Calculated properties

When orthorhombic Be<sub>3</sub>HgS<sub>2</sub>Se<sub>2</sub> [Pmm2, No. 25] (biaxial ε<sub>∥</sub> = -1%, (010) plane) is calculated with r2SCAN, the maximum first-shell bond length around beryllium is 2.247 Å and the strain perpendicular to the (010) plane is 0.665 %.
When SiS2-type BeBr<sub>2</sub> (uniaxially strained by -1.2% along [001]) is calculated with PBE+D3(BJ), the maximum first-shell bond length around beryllium is 2.186 Å and the average Poisson strain is 0.272 %.